Relaxed structures from a DFT study of an N vacancy near the interface of Si2N2O on Si(001)

They can include metastable forms and reference structures, such as a clean host or a free molecule. Learned potentials proposed many of the starting structures, and made any amorphous part.

A periodic cell (H8N49O25Si161, net moment 1 μB), relaxed in r2SCAN:
243
Lattice="11.5491 0 0 0 11.5491 0 -0.0578 0.2343 28.0609" pbc="T T T"
O 7.332 7.463 0.086
N 11.313 0.2 0.187
N 3.514 3.289 0.422
Si 9.434 3.899 0.749
Si 6.519 11.468 0.672
Si 1.362 0.275 0.945
Si 5.128 3.686 0.94
Si 5.869 7.638 0.853
Si 1.363 7.753 0.901
Si 9.677 0.078 1.005
Si 10.482 7.789 0.982
Si 2.114 3.971 1.262
Si 5.822 1.79 2.107
Si 9.618 5.865 2.075
Si 5.947 9.638 2.096
Si 1.889 9.768 2.067
Si 5.588 5.71 2.169
Si 9.517 2.047 2.257
Si 9.743 9.649 2.252
Si 1.928 5.984 2.376
Si 1.669 2.021 2.468
Si 7.64 5.82 3.432
Si 3.899 9.742 3.383
Si 3.825 1.902 3.5
Si 7.623 1.972 3.598
Si 11.469 5.774 3.592
Si 7.776 9.605 3.565
Si 0.076 9.723 3.627
Si 3.839 5.925 3.692
Si 11.341 2.024 3.759
Si 3.839 3.876 4.872
Si 7.671 3.938 4.883
Si 7.681 7.696 4.917
Si 11.531 7.75 4.932
Si 3.879 7.888 4.924
Si 3.838 11.577 4.892
Si 7.701 11.565 4.913
Si 11.508 0.056 5.02
Si 11.48 3.944 5.043
Si 5.753 3.938 6.248
Si 1.931 0.064 6.291
Si 5.765 0.052 6.258
Si 1.932 3.893 6.268
Si 9.544 3.935 6.325
Si 9.604 7.743 6.3
Si 1.932 7.777 6.271
Si 5.777 7.796 6.308
Si 9.578 11.582 6.337
Si 1.931 1.992 7.642
Si 5.771 2.006 7.598
Si 1.95 5.824 7.611
Si 5.752 5.839 7.641
Si 1.911 9.693 7.646
Si 9.593 1.992 7.65
Si 9.599 5.834 7.682
Si 5.77 9.718 7.659
Si 9.583 9.666 7.68
Si -0.009 1.997 8.984
Si 3.859 2.022 8.981
Si 7.671 2.005 8.996
Si 0.021 5.801 8.979
Si 3.835 5.817 9.013
Si 7.673 5.831 9.026
Si -0.007 9.689 9.009
Si 3.84 9.714 9.01
Si 7.666 9.718 9.043
Si 0.022 7.727 10.316
Si 3.843 7.761 10.326
Si 7.668 7.769 10.349
Si -0.001 0.091 10.353
Si 3.853 0.124 10.35
Si 7.681 0.118 10.385
Si 0.012 3.894 10.388
Si 3.833 3.899 10.408
Si 7.685 3.894 10.4
Si 9.636 7.765 11.631
Si 5.753 0.127 11.742
Si 9.628 0.11 11.709
Si 1.934 0.164 11.705
Si 5.746 7.717 11.69
Si 1.935 7.767 11.685
Si 1.912 3.894 11.801
Si 5.758 3.873 11.77
Si 9.633 3.885 11.751
Si 1.938 9.752 12.949
Si 9.57 5.874 13.006
Si 5.764 9.675 12.951
Si 9.679 9.69 12.968
Si 5.749 5.805 13.092
Si 1.933 5.872 13.091
Si 1.912 1.99 13.246
Si 5.753 2.001 13.225
Si 9.681 1.969 13.17
Si 7.715 9.557 14.215
Si 11.48 6.03 14.321
Si 3.845 9.68 14.279
Si 0.063 9.906 14.32
Si 7.684 5.788 14.428
Si 7.753 1.928 14.515
Si 3.855 5.773 14.496
Si -0.005 2.022 14.684
Si 3.829 1.977 14.674
Si -0.02 8.025 15.616
Si 7.759 11.376 15.621
Si 11.472 4.2 15.727
Si 7.625 7.74 15.718
Si 3.829 7.796 15.664
Si 7.792 3.901 15.847
Si 3.957 11.419 15.83
Si 3.774 3.966 16.079
Si 0.066 11.546 16.068
Si 9.581 8.225 16.899
Si 5.942 10.656 16.905
Si 1.883 7.868 16.96
Si 5.673 8.141 17.052
Si 5.884 3.664 17.188
Si 9.691 4.417 17.247
Si 1.684 4.625 17.186
Si 9.472 11.128 17.203
Si 2.154 11.09 17.312
N 1.68 6.304 17.867
N 1.987 9.391 17.929
O 9.366 0.988 18.082
N 9.113 9.59 18.052
N 6.12 2.17 18.19
H 10.004 3.335 18.198
O 1.152 3.504 18.338
Si 9.759 6.55 18.421
O 5.314 7.215 18.417
N 6.311 4.657 18.62
Si 6.146 0.492 18.719
N 8.26 7.155 19.063
Si 3.149 0.423 19.421
Si 5.524 5.944 19.427
Si 8.881 1.472 19.534
Si 6.661 3.209 19.451
Si 1.164 6.49 19.516
Si 8.278 8.855 19.454
N 11.033 6.905 19.636
Si 1.613 9.413 19.596
N 4.777 11.347 19.627
N 3.078 2.224 19.759
N 7.503 0.496 19.886
Si 1.592 3.318 19.881
H 7.921 6.673 19.89
O 6.783 9.421 19.918
O 0.026 9.527 19.929
N 8.244 3.03 19.991
N 4.197 5.071 20.09
N 2.082 7.859 20.272
N 1.527 5.051 20.373
N 2.308 10.766 20.433
O 10.16 1.305 20.526
Si 4.149 3.326 20.573
Si 10.822 8.287 20.675
Si 5.45 10.067 20.709
O 5.691 2.891 20.752
O 6.298 6.503 20.812
N 9.215 8.748 20.925
Si 2.958 5.331 21.247
N 0.806 2.597 21.273
N 4.686 8.597 21.39
Si 7.456 0.332 21.594
Si 10.776 2.206 21.733
Si 8.321 3.269 21.717
Si 3.034 8.074 21.726
O 9.909 3.581 21.941
N 3.188 3.771 21.925
N 5.986 11.142 21.986
H 7.481 4.391 22.117
Si 5.904 7.489 22.06
Si 2.31 10.802 22.133
O 11.493 8.098 22.151
N 8.698 10.979 22.326
N 7.972 1.76 22.519
N 2.971 6.513 22.467
Si 8.68 9.29 22.454
Si 1.747 3.178 22.578
O 3.542 11.702 22.591
N 7.149 8.499 22.731
N 2.499 9.258 22.841
O 0.978 11.398 22.817
Si 5.034 0.334 23.176
N 10.687 1.45 23.307
Si 9.072 0.707 23.429
N 5.043 2.042 23.422
H 5.92 2.546 23.432
N 5.368 6.407 23.421
N 0.971 4.303 23.628
H 6.744 8.88 23.587
Si 11.082 8.048 23.715
N 2.132 2.075 23.836
O 7.95 6.047 23.845
Si 0.721 0.999 23.934
Si 3.777 6.013 23.946
N 9.73 9.11 23.889
N 10.543 6.472 23.998
Si 3.774 2.61 24.391
Si 11.294 5.049 24.419
Si 2.189 9.355 24.527
N 3.526 4.356 24.55
Si 6.515 5.967 24.576
Si 9.189 5.912 24.836
N 0.879 8.204 24.796
N 5.314 11.349 24.768
H 1.784 10.687 24.855
N 8.478 11.536 24.913
N 9.874 4.327 25.038
Si 1.919 4.173 25.106
H 5.193 10.39 25.061
O 6.539 4.466 25.199
Si 9.197 10.013 25.267
N 3.205 6.813 25.366
O 0.602 0.695 25.511
O 3.453 9.3 25.624
O 6.421 7.107 25.74
N 0.829 5.442 25.881
Si 1.525 7.022 25.863
Si 5.386 0.941 26.045
N 4.051 2.018 25.996
N 6.829 1.934 26.114
O 8.083 9.157 26.093
O 10.419 10.473 26.247
N 9.78 1.706 26.325
O 8.887 6.642 26.251
Si 8.228 0.958 26.376
N 1.655 3.198 26.465
Si 9.739 3.397 26.465
Si 10.968 0.45 26.573
Si 6.846 3.605 26.575
Si 7.679 7.683 26.597
Si 3.558 7.993 26.607
Si 2.95 2.367 27.255
N 8.338 3.854 27.352
Si 0.782 4.35 27.436
N 1.999 7.711 27.36
O 5.446 11.624 27.429
O 5.733 4.198 27.544
H 10.018 8.175 27.629
N 10.744 3.977 27.715
O 4.723 8.078 27.679
O 2.408 0.943 27.848
N 8.123 0.272 28.001

A periodic cell (H8N49O25Si161, charge -1), relaxed in r2SCAN:
243
Lattice="11.5491 0 0 0 11.5491 0 -0.0578 0.2343 28.0609" pbc="T T T"
O 7.334 7.462 0.083
N 11.314 0.199 0.183
N 3.515 3.284 0.41
Si 6.524 11.467 0.679
Si 9.433 3.899 0.754
Si 1.362 0.271 0.946
Si 5.128 3.679 0.942
Si 5.873 7.635 0.858
Si 1.361 7.751 0.902
Si 9.678 0.078 1.009
Si 10.487 7.787 0.984
Si 2.122 3.967 1.266
Si 5.823 1.786 2.107
Si 9.626 5.863 2.071
Si 5.946 9.637 2.095
Si 1.889 9.766 2.066
Si 5.596 5.703 2.166
Si 9.523 2.048 2.255
Si 9.741 9.647 2.252
Si 1.929 5.984 2.373
Si 1.673 2.019 2.465
Si 7.646 5.821 3.423
Si 3.901 9.739 3.378
Si 3.827 1.906 3.499
Si 7.626 1.972 3.593
Si 11.472 5.78 3.59
Si 7.776 9.607 3.563
Si 0.076 9.721 3.627
Si 3.843 5.924 3.687
Si 11.345 2.019 3.754
Si 3.84 3.877 4.874
Si 7.673 3.94 4.879
Si 7.683 7.695 4.916
Si 11.534 7.749 4.939
Si 3.883 7.888 4.924
Si 3.841 11.575 4.89
Si 7.701 11.566 4.912
Si 11.511 0.055 5.021
Si 11.484 3.943 5.037
Si 5.757 3.939 6.247
Si 1.934 0.064 6.292
Si 5.767 0.053 6.257
Si 1.932 3.896 6.269
Si 9.547 3.935 6.322
Si 9.605 7.746 6.301
Si 1.937 7.779 6.272
Si 5.78 7.796 6.308
Si 9.58 11.583 6.336
Si 1.932 1.992 7.64
Si 5.772 2.005 7.596
Si 9.597 1.993 7.647
Si 1.949 5.826 7.61
Si 5.757 5.84 7.638
Si 1.917 9.694 7.644
Si 9.602 5.835 7.678
Si 5.771 9.718 7.656
Si 9.585 9.666 7.675
Si -0.006 1.998 8.985
Si 3.862 2.023 8.979
Si 7.674 2.005 8.994
Si 0.021 5.804 8.979
Si 3.838 5.817 9.011
Si 7.676 5.83 9.023
Si -0.004 9.691 9.006
Si 3.844 9.714 9.01
Si 7.669 9.718 9.039
Si 3.856 0.123 10.35
Si 0.024 7.731 10.317
Si 3.846 7.761 10.326
Si 7.672 7.769 10.348
Si 0.003 0.091 10.353
Si 7.684 0.116 10.383
Si 0.015 3.897 10.388
Si 3.835 3.899 10.407
Si 7.688 3.895 10.4
Si 9.638 7.766 11.632
Si 5.757 0.128 11.738
Si 9.63 0.11 11.706
Si 1.937 0.167 11.703
Si 9.636 3.884 11.748
Si 5.749 7.716 11.688
Si 1.937 7.769 11.684
Si 1.914 3.895 11.798
Si 5.761 3.873 11.766
Si 5.766 9.676 12.948
Si 1.941 9.754 12.947
Si 9.573 5.874 13.005
Si 9.68 9.691 12.967
Si 5.752 5.804 13.089
Si 1.937 5.872 13.088
Si 1.915 1.991 13.244
Si 5.755 2.001 13.221
Si 9.684 1.969 13.167
Si 7.716 9.559 14.217
Si 11.485 6.027 14.321
Si 3.849 9.681 14.28
Si 0.066 9.905 14.319
Si 7.686 5.788 14.428
Si 7.755 1.929 14.514
Si 3.858 5.773 14.497
Si -0.003 2.022 14.685
Si 3.832 1.978 14.675
Si -0.017 8.022 15.614
Si 7.759 11.38 15.621
Si 11.477 4.196 15.726
Si 7.626 7.741 15.718
Si 3.833 7.797 15.664
Si 7.795 3.901 15.846
Si 3.961 11.422 15.83
Si 3.776 3.966 16.077
Si 0.068 11.545 16.067
Si 9.584 8.226 16.895
Si 5.943 10.654 16.903
Si 1.885 7.866 16.957
Si 5.675 8.143 17.052
Si 5.885 3.661 17.182
Si 9.694 4.419 17.241
Si 1.689 4.626 17.181
Si 9.474 11.128 17.198
Si 2.156 11.09 17.307
N 1.682 6.304 17.869
N 1.99 9.39 17.93
O 9.368 0.987 18.082
N 9.115 9.591 18.053
N 6.122 2.167 18.192
H 10.002 3.343 18.202
O 1.156 3.505 18.338
Si 9.761 6.551 18.417
O 5.316 7.214 18.419
N 6.312 4.654 18.62
Si 6.147 0.489 18.716
N 8.262 7.156 19.064
Si 3.15 0.42 19.417
Si 5.527 5.942 19.425
Si 8.882 1.471 19.532
Si 6.661 3.208 19.45
Si 1.165 6.489 19.514
Si 8.28 8.855 19.451
N 11.036 6.905 19.637
Si 1.616 9.412 19.593
N 4.779 11.347 19.629
N 3.079 2.222 19.762
N 7.504 0.495 19.886
Si 1.594 3.319 19.88
H 7.925 6.672 19.889
O 6.786 9.42 19.923
O 0.029 9.527 19.931
N 8.244 3.028 19.992
N 4.199 5.069 20.091
N 2.084 7.858 20.272
N 1.528 5.052 20.374
N 2.31 10.764 20.433
O 10.16 1.305 20.526
Si 4.151 3.324 20.574
Si 10.825 8.286 20.674
Si 5.452 10.067 20.709
O 5.692 2.891 20.754
O 6.3 6.5 20.812
N 9.217 8.747 20.924
Si 2.96 5.33 21.247
N 0.807 2.599 21.272
N 4.689 8.596 21.39
Si 7.458 0.33 21.593
Si 10.777 2.205 21.731
Si 8.321 3.266 21.716
Si 3.037 8.073 21.725
O 9.908 3.58 21.94
N 3.189 3.77 21.926
N 5.989 11.14 21.987
H 7.481 4.387 22.118
Si 5.906 7.487 22.059
Si 2.312 10.799 22.132
O 11.496 8.098 22.151
N 8.7 10.977 22.324
N 7.973 1.758 22.519
N 2.974 6.512 22.466
Si 8.683 9.289 22.452
Si 1.748 3.177 22.579
O 3.545 11.696 22.592
N 7.153 8.494 22.732
N 2.502 9.255 22.841
O 0.978 11.393 22.816
Si 5.037 0.332 23.177
N 10.688 1.448 23.304
Si 9.073 0.705 23.428
N 5.041 2.041 23.418
H 5.919 2.542 23.441
N 5.371 6.405 23.419
N 0.976 4.302 23.631
H 6.758 8.858 23.599
Si 11.085 8.048 23.716
N 2.134 2.068 23.829
O 7.953 6.041 23.842
Si 0.723 0.996 23.932
Si 3.78 6.011 23.946
N 9.733 9.109 23.887
N 10.546 6.472 23.996
Si 3.771 2.604 24.391
Si 11.299 5.05 24.422
N 3.528 4.354 24.55
Si 2.195 9.353 24.527
Si 6.518 5.963 24.574
Si 9.192 5.909 24.834
N 0.883 8.204 24.795
N 5.318 11.348 24.768
H 1.793 10.686 24.854
N 8.479 11.534 24.91
N 9.879 4.327 25.036
Si 1.922 4.18 25.112
H 5.203 10.388 25.059
O 6.537 4.463 25.195
Si 9.198 10.012 25.266
N 3.208 6.811 25.364
O 0.602 0.689 25.507
O 3.461 9.296 25.619
O 6.426 7.105 25.735
N 0.832 5.444 25.881
Si 1.529 7.023 25.865
Si 5.388 0.938 26.048
N 4.05 2.011 25.993
N 6.83 1.932 26.107
O 8.083 9.155 26.086
O 8.89 6.641 26.246
O 10.421 10.471 26.242
N 9.783 1.705 26.316
Si 8.23 0.958 26.376
N 1.653 3.195 26.46
Si 9.741 3.396 26.464
Si 10.969 0.449 26.574
Si 6.847 3.602 26.575
Si 7.683 7.681 26.598
Si 3.563 7.991 26.608
Si 2.948 2.363 27.253
N 8.339 3.853 27.344
Si 0.783 4.344 27.444
N 2.005 7.713 27.358
O 5.452 11.623 27.43
O 5.731 4.189 27.54
H 10.014 8.18 27.633
N 10.743 3.975 27.712
O 4.733 8.074 27.674
O 2.403 0.938 27.839
N 8.127 0.271 27.996

A periodic cell (H8N49O25Si161, charge -1), relaxed in r2SCAN:
243
Lattice="11.5491 0 0 0 11.5491 0 -0.0578 0.2343 28.0609" pbc="T T T"
O 7.352 7.462 0.111
N 11.329 0.226 0.167
N 3.507 3.35 0.361
Si 9.498 3.901 0.726
Si 6.529 11.488 0.665
Si 1.385 0.352 0.884
Si 5.107 3.709 0.922
Si 5.881 7.641 0.85
Si 1.396 7.796 0.894
Si 9.704 0.098 0.986
Si 10.502 7.809 0.984
Si 2.084 4.035 1.148
Si 1.915 9.827 2.039
Si 5.821 1.815 2.102
Si 9.643 5.871 2.074
Si 5.968 9.648 2.095
Si 5.59 5.721 2.18
Si 9.773 9.672 2.249
Si 9.536 2.058 2.259
Si 1.685 2.095 2.413
Si 1.946 6.002 2.357
Si 7.659 5.82 3.437
Si 3.914 9.761 3.383
Si 3.822 1.919 3.488
Si 7.632 1.986 3.593
Si 11.497 5.783 3.591
Si 7.799 9.616 3.564
Si 0.11 9.752 3.614
Si 11.377 2.043 3.745
Si 3.842 5.933 3.695
Si 3.853 0.048 4.89
Si 3.857 3.884 4.873
Si 7.691 3.941 4.891
Si 7.704 7.704 4.912
Si 0.011 7.769 4.916
Si 3.892 7.899 4.922
Si 7.718 11.578 4.911
Si 11.536 0.076 5.014
Si 11.505 3.953 5.043
Si 1.951 0.07 6.299
Si 5.783 0.058 6.263
Si 1.954 3.895 6.274
Si 5.77 3.94 6.255
Si 9.569 3.937 6.329
Si 9.631 7.749 6.295
Si 1.95 7.785 6.277
Si 5.797 7.801 6.308
Si 9.602 11.593 6.334
Si 5.795 2.009 7.614
Si 1.974 5.825 7.618
Si 1.954 1.995 7.654
Si 9.614 1.996 7.661
Si 5.773 5.841 7.652
Si 9.625 5.837 7.686
Si 1.93 9.697 7.662
Si 5.795 9.722 7.674
Si 9.609 9.674 7.686
Si 0.014 1.996 8.997
Si 3.88 2.019 8.998
Si 7.697 2.003 9.015
Si 0.046 5.795 8.987
Si 3.857 5.816 9.027
Si 7.701 5.829 9.036
Si 0.013 9.687 9.025
Si 3.861 9.71 9.029
Si 7.696 9.717 9.062
Si 0.047 7.717 10.327
Si 3.863 7.753 10.349
Si 0.02 0.09 10.369
Si 3.874 0.123 10.373
Si 7.71 0.118 10.413
Si 0.038 3.891 10.403
Si 3.858 3.898 10.427
Si 7.717 3.893 10.421
Si 7.705 7.76 10.368
Si 9.662 0.103 11.745
Si 1.95 0.157 11.731
Si 5.777 7.708 11.704
Si 9.672 7.738 11.662
Si 1.95 7.756 11.712
Si 5.775 0.123 11.769
Si 1.934 3.887 11.828
Si 5.787 3.872 11.791
Si 9.667 3.876 11.781
Si 1.939 9.742 12.973
Si 5.775 9.662 12.967
Si 9.714 9.668 12.988
Si 5.786 5.801 13.119
Si 1.951 5.862 13.128
Si 9.621 5.851 13.06
Si 9.73 1.965 13.214
Si 1.933 1.983 13.278
Si 5.781 2.003 13.256
Si 7.737 9.543 14.212
Si 3.849 9.666 14.291
Si -0.028 5.984 14.409
Si 0.077 9.894 14.367
Si 7.793 1.922 14.538
Si 3.887 5.772 14.513
Si 7.721 5.764 14.465
Si 3.849 1.978 14.699
Si 0.041 2.021 14.758
Si 7.799 11.357 15.617
Si 7.641 7.738 15.725
Si 3.814 7.788 15.693
Si 0.009 8.005 15.666
Si 3.963 11.406 15.834
Si 7.847 3.879 15.901
Si 0.028 4.184 15.88
Si 3.805 3.981 16.103
Si 0.107 11.535 16.134
Si 9.587 8.224 16.917
Si 5.966 10.659 16.887
Si 5.685 8.152 17.042
Si 1.887 7.846 17.059
Si 5.906 3.635 17.194
Si 9.486 11.136 17.239
Si 9.739 4.405 17.332
Si 1.793 4.672 17.388
Si 2.185 11.069 17.363
N 1.695 6.341 18.025
N 1.989 9.374 17.962
O 9.28 1.01 18.072
N 9.123 9.587 18.065
N 6.092 2.145 18.203
H 10.041 3.342 18.315
O 5.324 7.235 18.396
Si 9.758 6.567 18.46
N 6.268 4.65 18.608
Si 6.149 0.459 18.729
O 1.447 3.736 18.654
N 8.243 7.152 19.068
Si 1.269 2.198 19.349
Si 3.228 0.275 19.404
Si 5.443 5.932 19.387
Si 8.807 1.476 19.541
Si 6.541 3.209 19.493
Si 8.286 8.844 19.472
Si 1.622 9.43 19.636
N 4.839 11.221 19.607
N 3.079 1.976 19.695
Si 1.111 6.557 19.687
N 10.997 7.001 19.651
N 7.473 0.462 19.9
N 4.024 5.108 19.904
H 7.857 6.657 19.867
O 6.798 9.373 19.918
O 0.032 9.598 19.941
N 8.128 3.013 20.026
N 2.083 7.919 20.333
Si 3.895 3.288 20.454
N 2.377 10.719 20.47
O 10.024 1.238 20.57
O 5.484 2.968 20.712
Si 10.82 8.373 20.701
Si 5.484 10.015 20.722
O 6.203 6.434 20.806
N 1.318 5.388 20.857
N 9.207 8.777 20.941
N 0.649 2.612 21.06
Si 3.007 5.433 21.224
N 4.709 8.585 21.405
Si 7.457 0.305 21.613
Si 10.723 2.179 21.704
Si 8.264 3.25 21.746
N 3.009 3.811 21.798
Si 1.288 3.962 21.814
Si 3.059 8.12 21.773
O 9.847 3.563 21.936
N 6.002 11.086 22.002
Si 5.883 7.436 22.076
H 7.4 4.347 22.168
O 11.498 8.205 22.173
Si 2.356 10.839 22.157
N 8.69 10.962 22.361
N 7.946 1.734 22.543
N 3.09 6.57 22.492
Si 8.666 9.279 22.482
O 3.572 0.2 22.629
N 7.153 8.448 22.728
O 1.026 11.462 22.804
N 2.543 9.307 22.883
Si 5.078 0.308 23.184
N 10.681 1.453 23.291
Si 9.084 0.705 23.439
N 5.154 2.013 23.373
H 6.042 2.493 23.398
N 0.826 4.333 23.496
N 5.386 6.385 23.465
H 6.748 8.796 23.599
Si 11.093 8.084 23.738
Si 0.774 1.096 23.882
O 7.952 6.047 23.864
N 9.716 9.119 23.923
N 2.181 2.119 23.97
Si 3.778 5.968 23.977
N 10.53 6.513 23.966
Si 3.869 2.6 24.271
N 3.506 4.304 24.402
Si 11.329 5.141 24.492
Si 6.528 5.961 24.605
Si 2.209 9.389 24.555
Si 1.904 3.671 24.658
Si 9.206 5.939 24.833
N 0.903 8.24 24.805
N 5.337 11.356 24.796
H 1.826 10.726 24.902
N 8.482 11.544 24.934
N 9.887 4.362 25.05
H 5.179 10.407 25.106
O 6.556 4.462 25.229
Si 9.19 10.022 25.291
N 3.201 6.76 25.412
O 0.564 0.704 25.454
O 3.494 9.277 25.627
O 6.428 7.099 25.778
Si 1.509 7.028 25.879
Si 5.396 0.973 26.05
N 4.122 2.095 25.961
N 0.608 5.622 25.968
N 6.851 1.947 26.149
O 8.071 9.178 26.132
N 9.781 1.725 26.333
N 1.639 3.301 26.335
O 8.903 6.669 26.257
O 10.404 10.481 26.287
Si 8.243 0.971 26.38
Si 10.971 0.468 26.539
Si 9.766 3.42 26.459
Si 6.875 3.616 26.599
Si 7.69 7.69 26.611
Si 3.571 7.965 26.602
Si 2.942 2.466 27.133
Si 0.787 4.455 27.278
N 8.37 3.867 27.378
N 2.014 7.751 27.372
O 5.443 11.651 27.445
O 5.789 4.243 27.582
H 10.034 8.182 27.635
N 10.795 3.948 27.719
O 4.729 8.066 27.698
O 2.396 1.047 27.775
N 8.135 0.285 28.019

A periodic cell (H8N49O25Si161, net moment 1 μB), relaxed in r2SCAN:
243
Lattice="11.5491 0 0 0 11.5491 0 -0.0578 0.2343 28.0609" pbc="T T T"
O 7.349 7.463 0.111
N 11.326 0.227 0.171
N 3.505 3.349 0.365
Si 9.493 3.902 0.731
Si 6.527 11.486 0.669
Si 1.383 0.349 0.891
Si 5.107 3.711 0.925
Si 5.879 7.644 0.853
Si 1.391 7.798 0.898
Si 9.701 0.097 0.992
Si 10.498 7.809 0.983
Si 2.084 4.035 1.158
Si 1.913 9.827 2.043
Si 5.82 1.816 2.101
Si 9.639 5.873 2.075
Si 5.966 9.648 2.098
Si 5.588 5.723 2.181
Si 9.533 2.059 2.262
Si 9.77 9.67 2.251
Si 1.683 2.093 2.418
Si 1.944 6.004 2.361
Si 7.656 5.821 3.438
Si 3.912 9.762 3.385
Si 3.822 1.92 3.488
Si 7.63 1.986 3.594
Si 11.493 5.784 3.592
Si 7.797 9.616 3.566
Si 0.107 9.753 3.616
Si 11.373 2.044 3.747
Si 3.841 5.934 3.696
Si 3.852 0.049 4.889
Si 3.856 3.885 4.873
Si 7.688 3.941 4.891
Si 7.702 7.703 4.913
Si 0.008 7.769 4.917
Si 3.89 7.9 4.923
Si 7.715 11.577 4.911
Si 11.532 0.076 5.015
Si 11.502 3.954 5.044
Si 1.949 0.07 6.297
Si 5.78 0.058 6.262
Si 1.952 3.895 6.272
Si 5.769 3.941 6.255
Si 9.566 3.937 6.328
Si 9.628 7.749 6.296
Si 1.948 7.785 6.275
Si 5.794 7.801 6.307
Si 9.599 11.593 6.334
Si 5.793 2.009 7.612
Si 1.972 5.826 7.616
Si 1.952 1.995 7.651
Si 9.611 1.996 7.66
Si 5.771 5.842 7.651
Si 9.621 5.837 7.686
Si 1.927 9.697 7.659
Si 5.792 9.722 7.672
Si 9.605 9.673 7.686
Si 0.011 1.995 8.993
Si 3.878 2.019 8.995
Si 7.694 2.002 9.014
Si 0.044 5.795 8.984
Si 3.855 5.816 9.024
Si 7.697 5.83 9.036
Si 0.011 9.687 9.022
Si 3.859 9.71 9.025
Si 7.692 9.717 9.061
Si 0.044 7.717 10.323
Si 3.861 7.753 10.344
Si 0.018 0.09 10.364
Si 3.872 0.122 10.368
Si 7.707 0.116 10.412
Si 0.034 3.89 10.398
Si 3.855 3.897 10.422
Si 7.71 3.892 10.417
Si 7.7 7.761 10.368
Si 9.661 0.102 11.74
Si 1.948 0.156 11.725
Si 5.772 7.705 11.704
Si 9.67 7.742 11.658
Si 1.949 7.754 11.706
Si 5.771 0.119 11.767
Si 1.931 3.887 11.82
Si 5.781 3.868 11.788
Si 9.662 3.878 11.773
Si 1.945 9.74 12.966
Si 5.775 9.659 12.966
Si 9.713 9.67 12.987
Si 5.779 5.795 13.117
Si 1.949 5.859 13.12
Si 9.612 5.852 13.05
Si 9.72 1.967 13.202
Si 1.93 1.983 13.269
Si 5.776 1.998 13.252
Si 7.737 9.539 14.211
Si 3.85 9.654 14.291
Si 11.515 5.989 14.392
Si 0.086 9.875 14.361
Si 7.787 1.921 14.532
Si 3.878 5.764 14.511
Si 7.716 5.763 14.458
Si 0.032 2.023 14.737
Si 3.841 1.972 14.696
Si 7.792 11.357 15.612
Si 7.64 7.732 15.721
Si 3.815 7.777 15.695
Si 0.007 7.994 15.671
Si 3.972 11.398 15.831
Si 7.839 3.878 15.891
Si 0.005 4.188 15.855
Si 3.799 3.971 16.104
Si 0.088 11.528 16.102
Si 9.583 8.216 16.915
Si 5.969 10.648 16.887
Si 5.686 8.143 17.04
Si 1.889 7.829 17.057
Si 5.904 3.635 17.191
Si 9.479 11.124 17.227
Si 9.728 4.406 17.324
Si 2.182 11.043 17.33
Si 1.77 4.662 17.351
N 1.691 6.314 18.033
N 1.991 9.366 17.962
O 9.319 1.001 18.071
N 9.121 9.581 18.064
N 6.095 2.141 18.203
H 10.037 3.341 18.304
O 5.323 7.228 18.398
Si 9.752 6.564 18.461
O 1.36 3.66 18.592
N 6.279 4.645 18.61
Si 6.163 0.455 18.72
N 8.24 7.148 19.078
Si 3.241 0.261 19.411
Si 5.463 5.932 19.387
Si 8.826 1.47 19.533
Si 1.388 2.325 19.525
Si 6.566 3.204 19.483
Si 8.285 8.842 19.472
Si 1.616 9.426 19.634
N 4.841 11.226 19.606
N 3.102 1.984 19.725
Si 1.103 6.558 19.687
N 10.993 6.999 19.655
N 7.489 0.459 19.892
N 4.044 5.093 19.912
H 7.871 6.659 19.889
O 6.797 9.376 19.916
O 0.028 9.596 19.94
N 8.152 3.009 20.016
N 2.083 7.916 20.332
O 10.075 1.247 20.537
Si 3.949 3.316 20.492
N 2.358 10.734 20.462
O 5.52 2.955 20.718
Si 10.814 8.373 20.706
Si 5.492 10.013 20.73
N 1.328 5.368 20.837
O 6.202 6.435 20.811
N 9.204 8.78 20.941
N 0.664 2.626 21.093
Si 3.015 5.444 21.219
N 4.708 8.588 21.406
Si 7.466 0.309 21.608
Si 10.717 2.169 21.718
Si 8.279 3.258 21.735
N 3.017 3.82 21.805
Si 3.059 8.123 21.776
O 9.868 3.566 21.919
Si 1.3 3.993 21.864
N 6.007 11.1 21.995
H 7.425 4.365 22.148
Si 5.884 7.438 22.084
O 11.497 8.203 22.174
Si 2.357 10.843 22.16
N 8.699 10.968 22.355
N 7.966 1.742 22.529
N 3.085 6.571 22.49
Si 8.666 9.283 22.485
O 3.579 0.21 22.601
N 7.152 8.453 22.731
O 1.03 11.479 22.793
N 2.54 9.312 22.88
Si 5.079 0.319 23.181
N 10.687 1.453 23.295
Si 9.084 0.703 23.447
N 5.149 2.026 23.366
H 6.042 2.495 23.434
N 0.822 4.337 23.511
N 5.382 6.386 23.465
H 6.766 8.77 23.622
Si 11.09 8.086 23.741
Si 0.781 1.095 23.897
O 7.947 6.045 23.86
N 9.715 9.123 23.922
N 2.18 2.127 23.968
Si 3.777 5.973 23.986
N 10.527 6.515 23.967
Si 3.87 2.604 24.286
N 3.501 4.309 24.405
Si 11.324 5.149 24.509
Si 6.525 5.958 24.608
Si 2.206 9.39 24.557
Si 1.903 3.674 24.681
Si 9.199 5.938 24.832
N 0.902 8.241 24.803
N 5.328 11.363 24.788
H 1.822 10.731 24.887
N 8.477 11.545 24.933
N 9.884 4.362 25.05
H 5.183 10.41 25.094
O 6.551 4.458 25.225
Si 9.187 10.023 25.294
N 3.2 6.77 25.411
O 0.566 0.703 25.462
O 3.488 9.284 25.626
O 6.425 7.1 25.775
Si 1.509 7.032 25.886
N 4.119 2.094 25.966
N 0.616 5.619 25.971
Si 5.395 0.97 26.056
N 6.848 1.946 26.145
O 8.066 9.177 26.126
N 9.78 1.726 26.326
N 1.635 3.296 26.346
O 8.898 6.669 26.254
O 10.403 10.484 26.283
Si 8.24 0.973 26.386
Si 10.969 0.469 26.547
Si 9.761 3.421 26.462
Si 6.871 3.615 26.602
Si 7.686 7.69 26.613
Si 3.569 7.975 26.607
Si 2.941 2.462 27.146
Si 0.785 4.453 27.292
N 8.365 3.865 27.378
N 2.013 7.756 27.373
O 5.444 11.644 27.442
O 5.781 4.243 27.577
H 10.031 8.183 27.634
N 10.789 3.951 27.719
O 4.731 8.074 27.695
O 2.396 1.041 27.779
N 8.133 0.286 28.019
